Computed values

Compound & Space group & Method & Remark & E$_{f}$ [eV atom⁻¹] \\
\hline
cubic perovskite RbZnF$_{3}$ & Pm$\bar{3}$m & DFT-r2SCAN & - & -2.82 \\
Na$_{2}$CdGeTe$_{2}$Se$_{2}$ & C2 & optPBE-vdW & - & -0.59 \\
Pt4SnSi3S4 & P1 & LAK & doubtful: it includes the strain energy of another functional's geometry & -0.70 \\
YNi$_{4}$Ge & Cmmm & PET-OMat-S (machine-learned potential) & - & -0.50 \\
Sn$_{2}$GeSi & P3m1 & BEEF-vdW & - & 0.15 \\
CsKS$_{2}$ & Imm2 & DFT (LDA) & - & -1.04 \\
PtN2 & Pa-3 & MS-PBEl & - & 0.57 \\
Sc2SeS2 & Fdd2 & DFT-PBEsol & - & -1.90 \\
MgZnPbSnTe$_{4}$ & P2/m & DFT (LDA) & doubtful: it includes the strain energy of another functional's geometry & -0.35 \\
Hf$_{2}$V$_{2}$CN$_{3}$ & Cmmm & DFT (LDA) & - & -1.51 \\
In$_{2}$TiF$_{6}$ & C2/m & rVV10 & - & -2.82 \\
NbCoPd & Imm2 & DFT-r2SCAN & - & -0.09 \\